DFT results

Within PBE0-D3(BJ)/SMD//B3LYP-D4, Ge-O bond scission by aqueous HF<sub>2</sub>⁻ in GeF<sub>3</sub>-OSi(OH)<sub>3</sub> (a model cluster for Ge silicate) (3 further explicit waters, etchant at 1 mol/L, associative path) (remark: this method missed its lab check; the change with temperature is unreliable) is found to have a log10 of the Eyring rate per bond in s⁻¹ (80 °C, 1 mol/L of etchant) of 8.0. A nearest-neighbor W<sub>Hf</sub>–C<sub>O</sub> pair in monoclinic hafnia (P2<sub>1</sub>/c) (charge -2, spin 1, on the O site with 4 Hf at a mean 2.20 Å, about C1 symmetry, nucleus: Hf with 7 O at 2.02 to 2.31 Å, 3.29 Å from the atom with the most spin) was studied in DD-PBE0 on HSE06 geometries (remark: hardly checked against measurements for such a metal; the isotropic part lacks core polarization), where its isotropic ¹⁷⁷Hf hyperfine coupling a equals 7.12 MHz and its axial ¹⁷⁷Hf hyperfine coupling b (A∥ = a + 2b) equals 0.17 MHz. A nearest-neighbor V<sub>As</sub>–Be<sub>B</sub> pair in zinc blende boron arsenide (in its lowest form at each charge) was studied in r2SCAN (remark: not checked against measurements), where its relaxation volume (charge 0) equals -2.0 Å³, its slope of the formation energy with tensile biaxial strain in the (001) plane (charge 0) equals 27 meV/%, its slope of the formation energy with tensile strain under uniaxial stress along [110] (charge 0, minimum over orientations) equals -12 meV/% and its slope of the formation energy with tensile strain under uniaxial stress along [110] (charge 0, maximum over orientations) equals 39 meV/%. Ga diffusion by exchange with a vacancy in cobalt disilicide (Fm-3m) (on Si's site, paired with a vacancy of Si) was studied in PBEsol on r²SCAN geometries (remark: not checked against measurements; a structure wasn't relaxed in its final electronic state), where its solute-vacancy binding energy (positive if they attract) equals 0.10 eV. An S vacancy (charge -1; spin moment 1 μB; 1.5 Å into the monolayer MoS2 from the interface; nearest its centre are S at 0.7 Å, Mo at 2.2 Å and Mo at 2.4 Å) in a stack of a-SiO<sub>2</sub> on monolayer MoS<sub>2</sub> was studied in PBEsol on HSE06+D3(BJ) geometries (remark: atoms' shifts narrowly missed their lab check; one small model of the interface; includes a wider rearrangement of the stack; atoms move off their sites), where its initial-state S 2p binding-energy shift caused by the defect (one atom 3.1 Å from the defect's centre) equals -0.17 eV, its initial-state Mo 3d binding-energy shift caused by the defect (one atom 3.4 Å from the defect's centre) equals -0.25 eV, its initial-state S 2p binding-energy shift caused by the defect (one atom 3.4 Å from the defect's centre) equals -0.20 eV, its initial-state S 2p binding-energy shift caused by the defect (one atom 3.7 Å from the defect's centre) equals -0.20 eV, its initial-state S 2p binding-energy shift caused by the defect (one atom 3.8 Å from the defect's centre) equals -0.15 eV and its initial-state S 2p binding-energy shift caused by the defect (one atom 4.0 Å from the defect's centre) equals -0.34 eV. An In atom (bonded to 5 O; to 4 O without the defect; 3.30 Å from the defect) at an O vacancy (charge +2; the missing O was bonded to 2 In and 2 Zn; nearest metals Zn at 2.4 Å, In at 2.6 Å, Zn at 2.6 Å, In at 2.7 Å and In at 3.3 Å) in amorphous In-Ga-Zn oxide (In:Ga:Zn = 5:1:3) was studied in HSE06 on r²SCAN geometries (remark: such values missed their lab check, which had only other elements; a learned potential made the glass; includes a lasting rearrangement of the glass), where its quadrupole coupling C_Q of ¹¹⁵In equals 213 MHz. Cl bound to the Ta vacancy in tantalum hemicarbide (P-3m1) (Cl next to 3 Ta and 3 C, including the vacancy's formation, Cl taken from Cl2 gas, removed Ta referred to the pure element) was studied in PBEsol on rescaled r²SCAN geometries (remark: not checked against measurements), where its solution energy (without zero-point energy) equals 3.78 eV and its solution energy (with zero-point energy from r2SCAN) equals 3.82 eV. oxidative attack by aqueous Cl<sub>2</sub> on the Ge–H bond of the Ge model cluster GeH(GeH<sub>3</sub>)<sub>2</sub>-H (3 further explicit waters, etchant at 1 mol/L, one-step oxidation) was studied in ωB97M-V/SMD//B3LYP-D4 (remark: this method missed its lab check; rough, as its top isn't a saddle; ωB97M-V's barriers for Ge and SiGe are far above those from measured etch rates), where its Gibbs energy barrier at 25 °C (largest rise from the reactants or any minimum reached first) equals 23.7 kJ/mol, its log10 of the Eyring rate per bond in s⁻¹ (25 °C, 1 mol/L of etchant) equals 8.6 and its log10 of the second-order Eyring rate constant per bond in L mol⁻¹ s⁻¹ (25 °C, dilute limit) equals 8.6. Within optB88-vdW//rev-vdW-DF2, Si2Cl6 adsorbed on Si-terminated NiSi2(111) precovered with 5.2 CH2CHCH2 per nm² (1.15 nm² cell) (remark: the same calculation in rev-vdW-DF2 missed its lab check on clean surfaces; the surface itself rearranges; the layer has a lower arrangement that the search missed; the search may have missed a lower arrangement of the layer) is found to have an adsorption energy (negative if bound) of -0.89 eV and a change in adsorption energy from the clean surface (positive if weaker) of -0.23 eV. C on In's site in wurtzite InN (P63mc) (charge +1, C relaxed off the site, no free-carrier scattering, 1e20 defects/cm³) was studied in HSE06 (partly with r²SCAN force constants) + T-matrix and Boltzmann transport (remark: the same calculation in r2SCAN missed its lab check on dopants that give free carriers; the defect's scattering is probably a little low; from a small supercell, whose images affect the defect strongly; rough, as an atom is too loosely held to be harmonic), where its lattice thermal conductivity at 300 K (perpendicular to c) equals 19.2 W/(m K) and its lattice thermal conductivity at 300 K (along c) equals 25.1 W/(m K). Within r²SCAN+rVV10, one Br atom on suspended graphene containing a double vacancy with its 4 rim C atoms replaced by N (remark: r2SCAN+rVV10 missed the one such barrier measured) is found to have an energy relative to the free atom (at the transition state for passing through) of 2.74 eV, an energy relative to ½ Br2 (at the transition state for passing through) of 3.90 eV and an energy relative to an adatom on the pristine sheet (at the transition state for passing through) of 3.48 eV. Within r²SCAN on HSE06 geometries, a nearest-neighbor Sn<sub>Ga</sub>–Fe<sub>Ga</sub> pair in gallium(III) nitride (charge 0, spin 2, about Cs symmetry) is found to have a net spin on all the Fe atoms of 3.55 electrons, a net spin on all the Ga atoms of 0.08 electrons, a net spin on all the N atoms of 0.38 electrons and a net spin on all the Sn atoms of 0.00 electrons. Within RPBE ΔSCF on r²SCAN+rVV10 geometries, an N atom (bonded to 2 C and Al, and to Rh of the surface; one of 3 alike) of intact adsorbed Al(NMe2)3 on adsorbate-free Rh (111) facet (coverage 1.01 per nm²) (remark: its lab check passed, but had no case like this) is found to have a core-level N 1s binding energy (from the Fermi level, calibrated to one measured line) of 398.61 eV. Within ωB97M-V/SMD//B3LYP-D4, TS1 in water for the OH⁻ ion breaking the Si-O linkage of Si(CH<sub>3</sub>)(OH)<sub>2</sub>-OSiH<sub>3</sub> (cluster model for a low-k organosilicate dielectric) (2 further explicit waters, etchant at 1 mol/L, associative path; at this point: Si-O forms) is found to have a Si-O Wiberg bond order (bond to the leaving group) of 0.61, an intrinsic atomic orbital charge on the central Si of 1.78 e, an intrinsic atomic orbital charge on the leaving O of -1.04 e and a Si-O Wiberg bond order (forming bond) of 0.22. Within rev-vdW-DF2//r²SCAN+rVV10, the reaction Cl* + H* → HCl (ligand's removal by adsorbed hydrogen; following HCl → Cl* + H*) on bare Ta(110) (1.23 nm² cell) (remark: not checked against measurements; no saddle was found) is found to have an activation barrier of 3.46 eV. A C atom (bonded to 3 H and Si; one of 3 alike) of intact adsorbed SiHMe3 on hydroxylated monoclinic ZrO<sub>2</sub>(-111) surface (4.5 bridging OH/nm²) (coverage 0.75 per nm²) was studied in r²SCAN+rVV10, where its bond length C-H equals 1.09 Å, its bond length C-Si equals 1.86 Å and its height above the adsorbate-free surface's top heavy atom equals 2.9 Å. An O atom (bonded to 2 In and 1 Ga; 3.53 Å from the defect) at an O vacancy (charge +2; the missing O was bonded to 1 In and 2 Ga; nearest metals Ga at 2.4 Å, In at 2.5 Å, Ga at 2.5 Å, In at 3.1 Å and Ga at 3.6 Å) in amorphous In-Ga oxide (In:Ga = 1:2) was studied in HSE06 on r²SCAN geometries (remark: such values missed their lab check; a learned potential made the glass; includes a lasting rearrangement of the glass), where its quadrupole coupling C_Q of ¹⁷O equals 5.63 MHz. Within HSE06 on r²SCAN geometries, a single interstitial Co atom in a-MgAl<sub>2</sub>O<sub>4</sub> (charge +1, mean over cells) (remark: not checked against measurements; a learned potential made the glass) is found to have a barrier to migrate 10 Å from its lowest site of 1.72 eV. Mn on Sc's site in ScAl7N8 (Cm) (an ordered alloy) was studied in HSE06, where its distance from the Mn atom to its nearest neighbour, N (charge +2) equals 1.79 Å, its displacement of the Mn atom from the lattice site (charge +2) equals 0.04 Å, its distance from the Mn atom to its nearest neighbour, N (charge +1) equals 1.86 Å, its displacement of the Mn atom from the lattice site (charge +1) equals 0.02 Å, its distance from the Mn atom to its nearest neighbour, N (charge 0) equals 1.91 Å and its displacement of the Mn atom from the lattice site (charge 0) equals 0.04 Å. Within HISS, a regular As-As bond near the interface of Al2O3 on As-terminated In0.5Ga0.5As(001) (1.2 Å into the In0.5Ga0.5As from interface 1, the upper As-terminated (001) face of In0.5Ga0.5As against Al2O3, total charge 0, reaction: among the atoms of As-As + NH3, a step that breaks As-Al, O-Al and N-H and forms As-H) (remark: one path at one site in one model; a more direct path may be much lower; the reactants have a lower arrangement; not checked against measurements) is found to have a forward barrier of 1.29 eV. Ni(CH<sub>2</sub>CHCH<sub>2</sub>)<sub>2</sub>* + O* → Ni(CH<sub>2</sub>CHCH<sub>2</sub>)* + CH<sub>2</sub>CHCH<sub>2</sub>O* on Ni(111) was studied in harmonic transition-state theory on optB88-vdW//rev-vdW-DF2 (remark: the same calculation in rev-vdW-DF2 missed its lab check on barriers; the saddle is only one stage's, and another may be higher; DFT didn't follow the whole path), where its log10 of the forward rate constant in s⁻¹ (200 °C, per site at unit coverages) equals 0.4, its log10 of the forward rate constant in s⁻¹ (300 °C, per site at unit coverages) equals 2.6, its log10 of the forward rate constant in s⁻¹ (400 °C, per site at unit coverages) equals 4.2 and its log10 of the backward rate constant in s⁻¹ (300 °C, per site at unit coverages) equals 5.8. Fe<sub>Nb</sub> in niobium diboride (P6/mmm) was studied in optB86b-vdW on r²SCAN geometries (remark: not checked against measurements), where its solution energy (against bulk Fe and bulk Nb) equals 2.11 eV. Hf_1 on Pd(111) was studied in transition-state theory on PBEsol (remark: the same calculation in r2SCAN+rVV10 missed its lab check on barriers), where its rate per path of hopping in the easiest direction (25 °C) equals 1.6e+10 s⁻¹ and its rate per path of hopping in the easiest direction (100 °C) equals 4.3e+10 s⁻¹. Within LAK on r²SCAN geometries, the F-43m BP host with silicon incorporated at 1.56% of the phosphorus lattice positions (6.7×10²⁰ cm⁻³) (periodic array of neutral dopants, at the undoped r2SCAN lattice, no spin-orbit coupling) (remark: not checked against measurements) is found to have a shift of the valence band edge on doping (aligned at the host's cores) of 0.114 eV, a spectral weight kept by the valence band edge of 93 %, a share of the valence band edge on Si of 2.8 %, a shift of the conduction band edge on doping (aligned at the host's cores) of 0.037 eV, a spectral weight kept by the conduction band edge of 99 % and a share of the conduction band edge on Si of 0.4 %.